{"formula": "reaction Si(CH3)2(OCH(CH2N(CH3)2)(CH3))* → Si(CH3)(OCH(CH2N(CH3)2)(CH3))* + CH3* on Ni(111)", "xc": "harmonic transition-state theory on r2SCAN+rVV10//rev-vdW-DF2", "remark": "the same calculation in rev-vdW-DF2 missed its lab check on barriers", "decadic logarithm of the forward rate coefficient in s⁻¹ at 200 °C": 7.1, "decadic logarithm of the forward rate coefficient in s⁻¹ at 300 °C": 8.1, "decadic logarithm of the forward rate coefficient in s⁻¹ at 400 °C": 8.7, "log10 of the backward rate constant in site⁻¹ s⁻¹ at 300 °C and unit coverages": 7.6}
{"formula": "alpha-cristobalite SiO2 (101) surface carrying 4.9 × 10¹⁴ single silanols/cm²", "case": "band of the Hf-Cl stretch of Cl bonded to Hf (2 modes per cell) at the reacting site after the step O-HfCl3* + H2O2 → O-HfCl2(OOH)* + HCl (earlier: HfCl4 binds at O-H and loses Cl as HCl), lateral cell size 1.6 nm²", "xc": "DFT-PBEsol", "remark": "not checked against measurements; the product may have lower forms; less sure, as it couples to atoms that were held", "infrared intensity per cell for polarization perpendicular to the surface [km/mol]": 37}
{"formula": "the reactant complex of the gas-phase protolysis Ta(CH3O)I4 + CH3OH → Ta(CH3O)2I3 + HI", "case": "singlet", "xc": "ωB97X-D3(BJ)", "Ta-I bond length (bond that breaks during the reaction) [Å]": 2.73, "Mayer bond order (MBO) of the Ta–I bond cleaved during the reaction": 1.01, "H-O bond length (bond that breaks during the reaction) [Å]": 0.97, "Mayer bond order (MBO) of the H–O bond cleaved during the reaction": 0.91, "Ta–O distance (bond formed in the reaction) [Å]": 2.26, "Mayer bond order of the Ta–O bond formed in the reaction": 0.39}
{"formula": "Zn-Si co-doped h-BN-like AlN (16.7% Zn, 16.7% Si of cation sites), constrained to be planar", "case": "lattice-matched in plane to wurtzite (0001), biaxially strained by 0%, one SQS supercell (Al32Zn8Si8N48)", "xc": "HSE06 on r2SCAN+rVV10 geometries", "remark": "not checked against measurements", "total energy difference with respect to the wurtzite-phase film [meV per formula unit]": 510.3}
{"formula": "detachment of the CCHCHCHCH ring from Rh(cyclo[CCHCHCHCH])(CH2CHCHCH2)* on Rh(100), with the ring and Rh(CH2CHCHCH2) both remaining adsorbed", "xc": "harmonic transition-state theory on RPBE//rev-vdW-DF2", "log10 of the backward rate constant in site⁻¹ s⁻¹ at 300 °C and unit coverages": 11.2}
{"formula": "wurtzite-phase ZnO(10-10) carrying 3.0 terminal OH/nm², 3.0 bridging OH/nm² and 3.0 H2O/nm²", "case": "reaction O-H* + GaMe3 → O-GaMe2* + CH4 (first ligand exchange), 1.34 nm² slab cell", "xc": "HSE06-D3(BJ)//r2SCAN+rVV10", "remark": "r2SCAN+rVV10 missed its lab check on barriers", "activation energy from the adsorbed state [eV]": 0.76, "saddle-point energy relative to the separated reactants [eV]": -0.23, "energy barrier of the reverse surface reaction, from adsorbed products [eV]": 2.07, "overall energy barrier including desorption (largest rise from any state to a later one) [eV]": 0.76}
{"formula": "unmodified rhenium (0001)", "case": "ordered monolayer of the carboxylic acid C9H18O2 (R-COOH → RCOO* + ½ H2, R = octyl), molecular coverage 4.36 nm⁻², 2 per periodic cell", "xc": "r2SCAN+rVV10 on rev-vdW-DF2 geometries", "remark": "this kind of calculation missed its lab check; such changes were mostly too negative", "coating-induced work function change [eV]": -1.91}
{"formula": "Ag at the Σ3 (111)[1-10] symmetric tilt grain boundary in bcc W", "case": "substituting for W, 2.87 solute atoms per nm²", "xc": "LAK + Landauer transport", "remark": "the same calculation in r2SCAN missed its lab check on pure metals' clean boundaries; the functionals differ widely on the added resistance; may not be converged", "RA_doped − RA_clean [fΩ m²]": 0.22, "areal resistance [fΩ m²]": 1.89, "mean electron reflectance [%]": 58.2, "specific Landauer conductance (per unit area) [×10¹⁵ S/m²]": 0.3078}
{"formula": "an extra B atom in amorphous Ta36Si14N50", "case": "in one cell, at the most stable site, with nearby atoms Ta 2.15, Ta 2.16, Ta 2.17, Ta 2.17, Ta 2.21, Ta 2.22 Å away, without zero-point energy", "xc": "PBEsol on rescaled r2SCAN geometries", "remark": "not checked against measurements; the glass itself settled at a site, which makes this unsure; a most stable site has a host atom moved to another place, and a lower one may have been missed; a learned potential made the glass", "minimum solution energy over sites, per atom, relative to α-rhombohedral B [eV]": -0.55}
{"formula": "AlN(0001) with 75% F coverage relative to the top-layer Al sites", "case": "surface F atom (bonded to Al, and to Hf of the adsorbate; 0.2 Å below the adsorbate-free surface's top heavy atom; one of 2 alike) beside intact adsorbed Hf(NMe2)4, surface coverage 1.00 nm⁻²", "xc": "r2SCAN on r2SCAN+rVV10 geometries", "remark": "the slab has an unscreened polarization field; partly dissociated, with a bond stretched by over 18%; a bond of the surface opens", "net Bader charge of the fluorine atom in the ground state [e]": -0.85, "QTAIM charge of F in the presence of the core hole, including the hole's charge [e]": -0.06}
{"formula": "H2O* → OH* + H* on Ir(111) already carrying 7.8 × 10¹⁴ CO/cm²", "case": "simulation cell of 1.03 nm² in the surface plane", "xc": "harmonic transition-state theory on r2SCAN+rVV10//rev-vdW-DF2", "remark": "the same calculation in rev-vdW-DF2 missed its lab check on clean surfaces' barriers; the layer rearranges into a higher form than its reference, and a lower one may exist", "decadic logarithm of the forward rate coefficient in s⁻¹ at 200 °C": 3.8, "decadic logarithm of the forward rate coefficient in s⁻¹ at 300 °C": 5.2, "decadic logarithm of the forward rate coefficient in s⁻¹ at 400 °C": 6.3, "log10 of the backward rate constant in site⁻¹ s⁻¹ at 300 °C and unit coverages": 8.2, "log10 of the reactive sticking probability at 300 °C, assuming no blocking by the layer": -6.3}
{"formula": "Al(CH3)2Cl adsorbed on Al-terminated RuAl(100) precovered with 1.9 chd per nm²", "case": "1.61 nm² cell, chd: 1,3-cyclohexadiene", "xc": "rev-vdW-DF2", "remark": "this method missed its lab check on clean surfaces", "E_ads (negative if bound) [eV]": -1.83}
{"formula": "the aqueous equilibrium [Fe(C6H5N3)(H2O)5]³⁺ + C6H5N3 ⇌ [Fe(C6H5N3)2(H2O)4]³⁺ + H2O", "case": "ligand, in any protonation state: benzotriazole", "xc": "ωB97M-V/SMD//B3LYP-D4 with no outer waters", "remark": "this method missed its lab check; the method's mean absolute error on like measurements is 9.3 log units", "lg K for complex formation at 25 °C": 1.9, "ΔG°_rxn(25 °C) [kJ mol⁻¹]": -11.0}
{"formula": "monoclinic ZrO2", "case": "chlorine incorporated on the oxygen sublattice paired with calcium incorporated on the zirconium sublattice, charge -2, spin 1/2, on the O site with 3 Zr at a mean 2.09 Å, about C1 symmetry, nucleus: Zr with 7 O at 2.07 to 2.29 Å, 3.11 Å from the atom with the most spin", "xc": "DD-PBE0 on HSE06 geometries", "remark": "hardly checked against measurements for such a metal; the orbital term is left out, and may be large; the isotropic part lacks core polarization", "⁹¹Zr anisotropic hyperfine coupling constant b (A∥ = a + 2b) [MHz]": -7.49}
{"formula": "Ru1 Ti1", "sg": "Pm-3m", "case": "hafnium impurity atoms dissolved, element-rich limits at μ_i = μ_i(pure element) or where a vacancy formation energy reaches zero, other compounds neglected", "xc": "PBEsol on r2SCAN geometries", "remark": "the same calculation in r2SCAN missed its lab check; may not be converged with the cell's size; this route is in doubt", "activation energy for Ru-vacancy-mediated diffusion at equilibrium under Ru-rich conditions, referenced to the most stable site [eV]": 10.32, "equilibrium activation energy for diffusion by the Ru vacancy mechanism, relative to its most stable site (Ti-rich limit) [eV]": 5.79}
{"formula": "a-In–Ga–Zn–O with cation ratio In:Ga:Zn = 1:4:1", "case": "102 O atoms, defect-free, melt-quenched sample 3", "xc": "LAK on r2SCAN geometries", "remark": "such values missed their lab check; a learned potential made the glass", "overall mean magnitude of the ¹⁷O NMR quadrupolar coupling C_Q [MHz]": 4.38, "mean absolute ¹⁷O quadrupolar coupling constant C_Q over the 83 sites coordinated by 3 metal atoms [MHz]": 4.71, "mean absolute ¹⁷O quadrupolar coupling constant C_Q over the 19 sites coordinated by 4 metal atoms [MHz]": 2.94}
{"formula": "a shorted capacitor of tetragonal (P4mm) KNbO3 (001) between TiN(001) electrodes", "case": "17 cation planes thick, ending in KO, rock-salt TiN strained to fit the film, started as one domain, polarity named as it started, at the interface that the polarization points away from", "xc": "r2SCAN+rVV10", "remark": "not checked against measurements; the electrode is strained by up to 6.0%; the film split into two opposed domains, so its polarization and field are only means", "interfacial separation (outermost film cations to first electrode plane) [Å]": 2.67, "buckling of the first electrode layer [Å]": 0.89, "net Bader charge on the half of the electrode adjacent to the interface [e/nm²]": 3.03, "average atoms-in-molecules (AIM) charge q(O) of the film's outermost oxygen [e]": -1.21, "max. height of film O above the film's terminating cation layer [Å]": 0.38}
{"formula": "N1 Ti2", "sg": "P4_2/mnm", "case": "migration of the argon interstitial, highest saddle point for 3D diffusion, Ar coordinated by 6 Ti and 6 N, host N displaced from lattice sites", "xc": "DFT (r2SCAN)", "Ar LVM energy (lowest of 3 modes, fixed host) [meV]": 18, "Ar LVM energy (middle of 3 modes, fixed host) [meV]": 32, "vibrational quantum hν of Ar in a rigid host (stiffest of three modes) [meV]": 45}
{"formula": "otherwise hydrogen-covered silicon (110) face", "case": "band of the antisymmetric deformation of SiH3 bonded to Si (2 modes per cell) at the reacting site after the step SiH3Cl(g) → SiH3* + Cl* (at two bonded surface atoms (bare Si and bare Si)), lateral cell size 1.3 nm²", "xc": "rev-vdW-DF2", "remark": "not checked against measurements; the product may have lower forms", "infrared intensity per cell for polarization perpendicular to the surface [km/mol]": 2.5}
{"formula": "second transition state in the aqueous cleavage of the Si-C bond of SiF3-CH2Si(OH)3 (a cluster model of SiC or SiCO) by HF2⁻", "case": "3 further explicit waters, etchant at 1 mol/L, associative path; at this point: Si-F forms and H transfer", "xc": "ωB97M-V/SMD//B3LYP-D4", "Si-C WBO (bond to leaving group)": 0.72, "IAO net charge q(Si) of the central atom [e]": 1.93, "q_IAO(leaving C) [e]": -1.18, "Wiberg bond order of the Si–F bond being formed": 0.14}
{"formula": "extra O atom at the dangling bond of a Si atom bound to three C atoms near the interface in model 3 of SiO2 on the (0001) and (000-1) faces of 4H-SiC", "case": "interface 1 (SiO2 on the silicon face, (0001), of 4H-SiC), 0.7 Å into the 4H-SiC", "xc": "hybrid DFT (HSE06)", "remark": "one site in one model; the site was built around H, so may be tight; a lower structure may be missing; not checked against measurements", "oxygen binding energy (positive when bound, relative to the free atom) for a charge-conserving reaction at q = 0 [eV]": 4.71, "oxygen binding energy (positive when bound, relative to the free atom) for a charge-conserving reaction at q = -1 [eV]": 6.73, "O binding energy E_b (free-atom reference, positive if bound, E_F at 4H-SiC midgap) [eV]": 5.46, "binding energy relative to an isolated O atom with the Fermi level at the conduction band minimum of 4H-SiC (positive = bound) [eV]": 6.73}
{"formula": "a-In-Ga-Zn-O (In:Ga:Zn = 5:1:3) containing an Cl_i defect", "case": "at a site where it rests at charge -1 as a chloride ion, with Cl bonded to Zn at 2.32 Å, In at 2.64 Å, Zn at 2.69 Å, Zn at 2.76 Å, Fermi level at the conduction band minimum, against ½Cl2", "xc": "HISS", "remark": "a learned potential made the glass; not checked against measurements; one site in one model; includes a lasting rearrangement of the glass", "energy required to form the defect in charge state -1 [eV]": -1.88}
{"formula": "c-BN", "case": "cobalt incorporated on the boron sublattice, charge +1, spin 1/2, about Cs symmetry, nucleus: N with 3 B at 1.56 to 1.57 Å and 1 Co at 1.75 Å, 1.75 Å from the atom with the most spin, mean of 2 alike", "xc": "r2SCAN on HSE06 geometries", "remark": "in a test radical the isotropic part was over 25% off the all-electron value", "a_iso(¹⁴N) [MHz]": -1.57, "nitrogen-14 anisotropic hyperfine parameter (A∥ − a)/2 [MHz]": -2.00}
{"formula": "amorphous In-Zn oxide (In:Zn = 1:2)", "case": "O atom (bonded to 2 In and 1 Zn; to 2 In and 2 Zn without the defect; 1.82 Å from the defect) at interstitial H (charge +1; as a hydroxyl; nearest metals Zn at 2.3 Å, In at 2.5 Å, In at 2.6 Å, In at 2.8 Å and In at 2.9 Å)", "xc": "LAK on r2SCAN geometries", "remark": "such values missed their lab check; a learned potential made the glass", "C_Q (e²qQ/h) of ¹⁷O [MHz]": 3.86}